Computed values

[HSE] diamond (carbon), complex formed by N at a substitutional site and B at a substitutional site (N_C–B_C), charge -1, spin 1/2, about Cs symmetry, nucleus: C with 4 C at 1.53 to 1.55 Å, 2.36 Å from the atom with the most spin, mean of 2 alike: ¹³C hyperfine tensor eigenvalue with the smallest absolute value = 34.1 MHz, A(¹³C) principal value (second largest in magnitude) = 34.4 MHz, A(¹³C) principal value (largest in magnitude) = 42.1 MHz, core-polarization correction to the ¹³C Fermi-contact hyperfine coupling = -1.77 MHz
[HSE] 4H-silicon carbide, complex formed by F in an interstitial position and Al on the Si site (F_i–Al_Si), 4H polytype, charge -1, spin 1/2, on the hexagonal site of Si, about C1 symmetry, nucleus: C with 4 Si at 1.87 to 1.89 Å, 2.81 Å from the atom with the most spin (remark: this charge is never the stable one): ¹³C hyperfine tensor eigenvalue with the smallest absolute value = 17.9 MHz, A(¹³C) principal value (second largest in magnitude) = 18.2 MHz, A(¹³C) principal value (largest in magnitude) = 36.4 MHz, core-polarization correction to the ¹³C Fermi-contact hyperfine coupling = -6.21 MHz